Calculated properties

Crystal; Case; Method; Remark; Initial-state energy relative to the isolated neutral dangling bond and gas-phase H2 [eV]; Energy at the top of the minimum-energy path relative to the unreacted neutral dangling bond and isolated H2 [eV]; Energy change from the isolated neutral dangling bond and gaseous H2 to the final state [eV]; Reaction energy for infinitely separated reactants and products [eV]
threefold-coordinated C atom on a top-layer Si site (three C neighbors, one dangling bond) near the polar 4H-SiC/SiO2 interface in model 4; 0.9 Å into the 4H-SiC from interface 1, the Si face, (0001), of 4H-SiC against SiO2, total charge 0, reaction: C• + H2 → C-H + H; r2SCAN+rVV10; "one path at one site in one model; the same calculation in HSE06 missed its lab check"; 0.00; 0.55; 0.44; 0.57
SiO2 on Si(110); Si dangling bond (backed by three Si, a centre of the Pb family) near the interface, 0.7 Å into the Si from interface 2, total charge 0, reaction: Si• + H2 → Si-H + H; RPBE; "one path at one site in one model; the released atom ends up bonded, not free; the same calculation in HSE06 missed its lab check"; 0.87; 1.76; 1.07; 1.42